PBEsol predicts that Ba2CrF6 (space group P-1, #2) has a total magnetic moment per atom of 0.00 μB/atom.
r²SCAN+U gives Rb4Ni3PtF12 (space group P4/mmm, #123) a total magnetic moment per atom of 0.00 μB/atom.
r²SCAN predicts that Pd3Pb2Te (space group Cmcm, #63) has a total magnetic moment per atom of 0.00 μB/atom.
r²SCAN gives LuMn6GaGe5 (space group P-6m2, #187) a total magnetic moment per atom of 0.00 μB/atom.
r²SCAN+U predicts that WCl3 (tungsten trichloride) (space group Pm-3m, #221) has a total magnetic moment per atom of 0.00 μB/atom.
r²SCAN predicts that LaOs3Si2 (space group P6/mmm, #191) has a total magnetic moment per atom of 0.00 μB/atom.
r²SCAN+D3 gives GdSI (space group Pmmn) a total magnetic moment per atom of 0.00 μB/atom.
r²SCAN predicts that NbMn2Sb3 (space group P63/mcm, #193) has a total magnetic moment per atom of 1.36 μB/atom.
r²SCAN predicts that NaTlTe2 (space group I-42d, #122) has a total magnetic moment per atom of 0.00 μB/atom.
r²SCAN predicts that xifengite (Fe5Si3) has a total magnetic moment per atom of 0.00 μB/atom. In the lab, it shows a saturation moment per atom of 0.606 μB (D8_8 (Mn5Si3 type), 0 K).
r²SCAN predicts that Na3LaAl2P4 (space group Cm) has a total magnetic moment per atom of 0.00 μB/atom.
r²SCAN+U predicts that Ca2HfO4 (space group Pbam, #55) has a total magnetic moment per atom of 0.00 μB/atom.
r²SCAN gives Ba3MgN (space group P63/mmc, #194) a total magnetic moment per atom of 0.12 μB/atom.
HSE06 predicts that Cs2AgCuF6 (space group Fm-3m, #225) has a total magnetic moment per atom of 0.00 μB/atom.
PBE gives CsS3 (space group P-1, #2) a total magnetic moment per atom of 0.00 μB/atom.
HSE06 predicts that RbBiO2 (space group C2/c, #15) has a total magnetic moment per atom of 0.00 μB/atom.
PBE gives MgNi2Sb (space group Fm-3m) a total magnetic moment per atom of 0.00 μB/atom.
r²SCAN predicts that Ta5B3N (space group P21/m, #11) has a total magnetic moment per atom of 0.00 μB/atom.
r²SCAN gives Co10Ge3O16 (space group R-3m, #166) (remark: the magnetic order is undecided) a total magnetic moment per atom of 0.41 μB/atom.
r²SCAN+U predicts that CrReO4 (space group I41md, #109) (remark: the magnetic order is undecided) has a total magnetic moment per atom of 0.17 μB/atom.
r²SCAN+rVV10 gives NdTaO4 (space group Pnma) (remark: 4f moments left out) a total magnetic moment per atom of 0.00 μB/atom.
r²SCAN gives Y4Rh7Ge6 (space group I4/mmm, #139) a total magnetic moment per atom of 0.00 μB/atom.
r²SCAN predicts that KFeSc2S5 (space group P3m1, #156) has a total magnetic moment per atom of 0.00 μB/atom.
r²SCAN gives PbFCl-type NdSF (remark: 4f moments left out) a total magnetic moment per atom of 0.00 μB/atom.
r²SCAN gives Li4Cr2Ti3O11 (space group C2/m, #12) a total magnetic moment per atom of 0.00 μB/atom.
r²SCAN predicts that MnRh2Se4 (space group Fd-3m, #227) has a total magnetic moment per atom of 0.00 μB/atom.
r²SCAN gives TlBa2O3Br (space group P4/nmm, #129) a total magnetic moment per atom of 0.00 μB/atom.
r²SCAN+rVV10 gives CsF3 (space group R-3m) a total magnetic moment per atom of 0.00 μB/atom.
r²SCAN+U predicts that SrAl2O4 (space group P6322) has a total magnetic moment per atom of 0.00 μB/atom.
r²SCAN+U predicts that CoSnF8 (space group C2, #5) (remark: the magnetic order is undecided) has a total magnetic moment per atom of 0.10 μB/atom.
r²SCAN+U predicts that Mg2FeTaO6 (space group R3, #146) has a total magnetic moment per atom of 0.00 μB/atom.
r²SCAN predicts that CdSe (space group Fm-3m) has a total magnetic moment per atom of 0.00 μB/atom.